Computed values

Compound  Space group  Case  Theory  Elastic shear modulus [GPa]  Young modulus [GPa]
Ti4VOs2Cu  P4/mmm  no spin  r2SCAN  65  175
Bi1 Ga3 Ni2  P-3m1, No. 164  spin polarization neglected  r2SCAN  26  68